Calculated properties

According to r²SCAN, Mg2NiPd in Fm-3m has a magnetisation μ0M of 0.048 T and a degree of spin polarisation at the Fermi energy of -5 %.

According to r²SCAN, Ni2VS4 in Imma has a magnetisation μ0M of 0.12 T and a degree of spin polarisation at the Fermi energy of 61 %.